Sn3Ge3Si (Cm)
functional: HSE
density of states within about 0.4 eV of the Fermi level: 0.023 states/eV per atom

tetragonal intermetallic Ca4Mg (I4/m)
functional: LDA
density of states within about 0.4 eV of the Fermi level: 1.207 states/eV per atom

hexagonal intermetallic WAl5 (P6322), substitutional Zn impurity at the W site (ZnW), sublattice concentration 1/8
functional: HSE
density of states within about 0.4 eV of the Fermi level: 0.209 states/eV per atom

B20 PdAl, substitutional W impurity at the Pd site (WPd), sublattice concentration 1/16
functional: HSE
density of states within about 0.4 eV of the Fermi level: 0.265 states/eV per atom

tetragonal Ti3IrO (titanium iridium oxide) (I4/mcm), substitutional Fe impurity at the Ir site (FeIr), sublattice concentration 1/8
functional: BLYP
density of states within about 0.4 eV of the Fermi level: 0.814 states/eV per atom

Ag5Se4 (I4/m), Au substituting for Ag (6-fold site), 1 in 15
functional: GGA-PBEsol
density of states within about 0.4 eV of the Fermi level: 0.457 states/eV per atom

Mg2Au9Zn (P4/mmm), neutral Au vacancy (site 1 of 4), 24-atom cell
functional: r²SCAN
density of states within about 0.4 eV of the Fermi level: 0.259 states/eV per atom

AgCu8In3 (P3m1), neutral In vacancy (next to 12 Cu and 4 In), 36-atom cell
functional: GGA-PBEsol
density of states within about 0.4 eV of the Fermi level: 0.352 states/eV per atom

Au5AgSb (P4/mmm), neutral Sb vacancy, 28-atom cell
functional: HSE
density of states within about 0.4 eV of the Fermi level: 0.311 states/eV per atom

tetragonal intermetallic BaPt2Cd4 (P42/mnm), substitutional In impurity at the Cd site (InCd), sublattice concentration 1/16
functional: r2SCAN+D3(BJ)-ATM
density of states within about 0.4 eV of the Fermi level: 0.333 states/eV per atom

rhombohedral intermetallic Fe6Mn2Co (R-3)
functional: PBEsol+SOC
density of states within about 0.4 eV of the Fermi level: 1.128 states/eV per atom
largest spin moment on one atom: 2.091 μB
largest orbital moment on one atom, in size: 0.074 μB
energy of mixing from Fe2Co and Fe2Mn in the P-3m1 structure: 7.525 meV/atom

Nb3B2 (P4/mbm), Pb substituting for Nb (12-fold site), 8.33% Pb
functional: r²SCAN
density of states within about 0.4 eV of the Fermi level: 0.358 states/eV per atom

Ta5Si3N (P63/mcm)
functional: HSE
density of states within about 0.4 eV of the Fermi level: 0.283 states/eV per atom

hexagonal Mg14SiSb (P-6m2), neutral N interstitial defect (N_i), periodic cell with 32 atoms
functional: GGA-PBEsol
density of states within about 0.4 eV of the Fermi level: 0.370 states/eV per atom

orthorhombic Ru2Ni3Al2Si3 (ruthenium nickel aluminum silicide) (Amm2)
functional: GGA-PBEsol
density of states within about 0.4 eV of the Fermi level: 0.315 states/eV per atom
shear modulus (Hill average): 70.38 GPa
Young's modulus (Hill average): 190.5 GPa
highest zone-centre vibration of the computed cell: 415.6 cm⁻¹
Poisson's ratio (Hill average): 0.353
longitudinal speed of sound in a polycrystal: 6.526 km/s

tetragonal intermetallic VPd2Ag (P4/mmm), substitutional Pt impurity at the Pd site (Pt_Pd), sublattice concentration 1/16
functional: r2SCAN+SOC
density of states within about 0.4 eV of the Fermi level: 0.820 states/eV per atom